DFT results

BHOC(CF3)(CHC(CF3)(O))* on Rh(211) by rev-vdW-DF2 (remark: some starts fell apart, so it may be short-lived) => longest O–C bond in the adsorbed species 1.47 Å, r_max(C–C), adsorbate-internal bonds 1.54 Å, longest C–F bond in the adsorbed species 1.36 Å